r2SCAN predicts that the (001) surface of Sr3Zn3Al (space group C2/m) (ending in SrZn over SrZn, SrZn and SrZn) has a work function of 2.71 eV. r²SCAN with HSE06 band edges gives a substitutional N impurity at the O site in monoclinic Ti4Ag2O9 (space group C2/m, #12) (4i site at (0.39, 0, 0.55), in equilibrium with the host's decomposition products) (remark: further charges may be stable) a formation energy with Fermi level at valence band top (charge -1) of 5.70 eV. r²SCAN with HSE06 band edges gives P vacancy in BaAu2P4 (space group Fddd) a transition level above valence band (+1/0) of 0.30 eV, a transition level below conduction band (+1/0) of 0.38 eV, a transition level above valence band (0/-1) of 0.34 eV and a transition level below conduction band (0/-1) of 0.35 eV. HSE06 predicts that a defect pair of a substitutional Ba impurity at the Hf site and F in an interstitial position in monoclinic HfO2 (space group P21/c, #14) (remark: Ba_Hf–F_i can rearrange into a lower defect; shallow levels aren't counted) has a highest stable charge of 0 e and a lowest stable charge of -3 e.